Ni6CuZn2 (C2/m) by DFT (r2SCAN) -> nearest neighbours (Ni–Ni) 2.42 Å, nearest neighbours (Ni–Zn) 2.48 Å, nearest neighbours (Ni–Cu) 2.49 Å
KBa2P5O15 (Pc) by DFT (r2SCAN) -> energy above hull 6 meV/atom, cohesive energy 5.47 eV/atom, density 3.43 g/cm³